crystal & space group & system & functional & remark & surface energy per unit area [J m-2] \\
\hline
Al$_{4}$As$_{2}$O$_{9}$ & Pbam & (010) facet & DFT (r2SCAN) & - & 0.67 \\
Co$_{2}$B & I4/mcm & (112) facet & DFT (r2SCAN) & - & 2.77 \\
MgNb2O6 & Pbcn & (010) surface & DFT (r2SCAN) & - & 1.05 \\
MgSbF$_{5}$ & P2$_{1}$/c & (010) facet & DFT (r2SCAN) & - & 0.31 \\
Ag$_{2}$CdSnTe$_{4}$ & I$\bar{4}$ & (001) facet & DFT (r2SCAN) & - & 0.35 \\
AgCdGaTe$_{3}$ & I$\bar{4}$2d & (103) facet & DFT (r2SCAN) & - & 0.31 \\
BaTh₃As₄(011̄8) surface & #166 & - & r²SCAN+rVV10 & - & 0.86 \\
W$_{2}$AlB$_{2}$ & P4/mbm & (210) facet & DFT (r2SCAN) & - & 2.58 \\
Na$_{3}$LaO$_{3}$ & Pm$\bar{3}$m & (210) facet & DFT (r2SCAN) & - & 0.81 \\
Cd$_{3}$InAlO$_{6}$ & R3m & (10$\bar{1}$1) facet & DFT (r2SCAN) & may be polar & 0.86 \\
Nb$_{2}$WSi$_{2}$ & P4/mbm & (201) facet & DFT (r2SCAN) & - & 2.17 \\
NiTeO$_{4}$ & P2$_{1}$/c & (11$\bar{1}$) facet & DFT (r2SCAN) & - & 1.03 \\
CaHo$_{2}$ZrN$_{4}$ & Fmm2 & (111) facet & DFT (r2SCAN) & - & 1.48 \\
GeBrF$_{3}$ & Cmc2$_{1}$ & (112) facet & r²SCAN+rVV10 & - & 0.12 \\
Fe$_{2}$Co$_{2}$Ge & R$\bar{3}$m & (10$\bar{1}$7) facet & DFT (r2SCAN) & - & 2.19 \\
Sc2TiO5 & Cmc21 & (023) surface & DFT (r2SCAN) & - & 1.05 \\